Computed values

gaseous GaMe3(py), name: trimethyl(pyridine)gallium
functional: binary-encounter-Bethe (BEB) theory on Hartree-Fock orbitals with an ωB97M-V threshold
remark: not checked against measurements
electron energy at which the ionization cross section peaks: 75 eV

gaseous SbH2(SMe), name: dihydrido(methanethiolato)antimony
functional: binary-encounter-Bethe (BEB) theory on G0W0 levels//ωB97X-D3(BJ)
remark: not checked against measurements
electron energy at which the ionization cross section peaks: 58 eV

gaseous In(CH2tBu)Cl2, name: dichloro(neopentyl)indium
functional: binary-encounter-Bethe (BEB) theory on G0W0 levels//ωB97X-D3(BJ)
remark: not checked against measurements
electron energy at which the ionization cross section peaks: 72 eV

gaseous TeH(NHMe), name: hydrido(methylamido)tellurium
functional: binary-encounter-Bethe (BEB) theory on G0W0 levels//ωB97X-D3(BJ)
remark: not checked against measurements
electron energy at which the ionization cross section peaks: 62 eV

gaseous SiCl3(OCH2CF3), name: trichloro(2,2,2-trifluoroethoxy)silane
functional: binary-encounter-Bethe (BEB) theory on G0W0 levels//ωB97X-D3(BJ)
remark: not checked against measurements
electron energy at which the ionization cross section peaks: 86 eV

gaseous GaMe3(NHMe2), name: (dimethylamine)trimethylgallium
functional: binary-encounter-Bethe (BEB) theory on G0W0 levels//ωB97X-D3(BJ)
remark: not checked against measurements
electron energy at which the ionization cross section peaks: 73 eV

gaseous Sr(OH), name: hydroxostrontium
functional: binary-encounter-Bethe (BEB) theory on G0W0 levels//ωB97X-D3(BJ)
remark: not checked against measurements
electron energy at which the ionization cross section peaks: 42 eV

gaseous SiF3(NHtBu), name: (tert-butylamino)trifluorosilane
functional: binary-encounter-Bethe (BEB) theory on G0W0 levels//ωB97X-D3(BJ)
remark: not checked against measurements
electron energy at which the ionization cross section peaks: 88 eV

gaseous ZnMe2(NMe3), name: dimethyl(trimethylamine)zinc
functional: binary-encounter-Bethe (BEB) theory on G0W0 levels//ωB97X-D3(BJ)
remark: not checked against measurements
electron energy at which the ionization cross section peaks: 78 eV

gaseous ZnH(tBu), name: (tert-butyl)hydridozinc
functional: binary-encounter-Bethe (BEB) theory on G0W0 levels//ωB97X-D3(BJ)
remark: not checked against measurements
electron energy at which the ionization cross section peaks: 76 eV

gaseous SnFCl3, name: trichlorofluorotin
functional: binary-encounter-Bethe (BEB) theory on G0W0 levels//ωB97X-D3(BJ)
remark: not checked against measurements
electron energy at which the ionization cross section peaks: 75 eV

gaseous BMe2(CH2SiMe3), name: dimethyl(trimethylsilylmethyl)borane
functional: binary-encounter-Bethe (BEB) theory on Hartree-Fock orbitals with an ωB97M-V threshold
remark: not checked against measurements
electron energy at which the ionization cross section peaks: 72 eV

gaseous SiClBrI2, name: bromochlorodiiodosilane
functional: binary-encounter-Bethe (BEB) theory on G0W0 levels//ωB97X-D3(BJ)
remark: not checked against measurements
electron energy at which the ionization cross section peaks: 58 eV

gaseous AlMe2(acac), name: (acetylacetonato)dimethylaluminium
functional: binary-encounter-Bethe (BEB) theory on G0W0 levels//ωB97X-D3(BJ)
remark: not checked against measurements
electron energy at which the ionization cross section peaks: 74 eV

gaseous SnMe3(NH2), name: amidotrimethyltin
functional: binary-encounter-Bethe (BEB) theory on G0W0 levels//ωB97X-D3(BJ)
remark: not checked against measurements
electron energy at which the ionization cross section peaks: 68 eV

gaseous GaH2(OH), name: dihydrido(hydroxo)gallium
functional: binary-encounter-Bethe (BEB) theory on G0W0 levels//ωB97X-D3(BJ)
remark: not checked against measurements
electron energy at which the ionization cross section peaks: 86 eV